First-principles data

* cubic MgPdZn2 in Fm-3m: r2SCAN+rVV10 crystallographic density D_x 7.38 g/cm^3, ΔE vs. competing phases 82 meV/atom, atomisation energy per atom 2.77 eV atom⁻¹, Fermi-level density of states 0.26 per eV per atom
* monoclinic Ca3Be2Ge4 in C2/m: r2SCAN crystallographic density D_x 3.92 g/cm^3, ΔE vs. competing phases -29 meV/atom, atomisation energy per atom 3.82 eV atom⁻¹, Fermi-level density of states 0.25 per eV per atom
* orthorhombic ZnAlON in Pmc21: r2SCAN crystallographic density D_x 4.61 g/cm^3, ΔE vs. competing phases -10 meV/atom, atomisation energy per atom 4.86 eV atom⁻¹
* tetragonal ZnInAlS4 in I-4: r2SCAN crystallographic density D_x 3.50 g/cm^3, ΔE vs. competing phases 3 meV/atom, atomisation energy per atom 3.77 eV atom⁻¹
* trigonal KVTeO6 in P-31c: r2SCAN crystallographic density D_x 3.88 g/cm^3, ΔE vs. competing phases 53 meV/atom, atomisation energy per atom 4.57 eV atom⁻¹
* rhombohedral CaHfN2 in R-3m: r2SCAN+rVV10 crystallographic density D_x 7.94 g/cm^3, ΔE vs. competing phases -187 meV/atom, atomisation energy per atom 6.51 eV atom⁻¹
* cubic W3Ni2N in P4132: r2SCAN crystallographic density D_x 15.60 g/cm^3, ΔE vs. competing phases -1 meV/atom, atomisation energy per atom 6.52 eV atom⁻¹, Fermi-level density of states 0.39 per eV per atom
* rhombohedral CdAlSbS in R3m: r2SCAN crystallographic density D_x 4.45 g/cm^3, ΔE vs. competing phases 18 meV/atom, atomisation energy per atom 3.12 eV atom⁻¹
* cubic Zn3MnSe4 in P-43m: r2SCAN+rVV10 crystallographic density D_x 5.10 g/cm^3, ΔE vs. competing phases 20 meV/atom, atomisation energy per atom 3.25 eV atom⁻¹
* rhombohedral Ra3Y4O9 in R32: r2SCAN crystallographic density D_x 6.98 g/cm^3, ΔE vs. competing phases -19 meV/atom, atomisation energy per atom 6.30 eV atom⁻¹
* trigonal Sc2Pd3Ga in P-3m1: r2SCAN crystallographic density D_x 7.99 g/cm^3, ΔE vs. competing phases 31 meV/atom, atomisation energy per atom 4.74 eV atom⁻¹, Fermi-level density of states 0.53 per eV per atom
* cubic TlLa4Te3 in Pm-3m: r2SCAN+rVV10 crystallographic density D_x 6.98 g/cm^3, ΔE vs. competing phases -9 meV/atom, atomisation energy per atom 4.90 eV atom⁻¹, Fermi-level density of states 0.32 per eV per atom